According to r2SCAN, ordered ScBr0.5Cl2.5 [P1] (remark: doubtful: it includes the strain energy of another functional's geometry) has an energy of mixing from ScBr3 and ScCl3 in the R-3 structure of 1.462 meV/atom.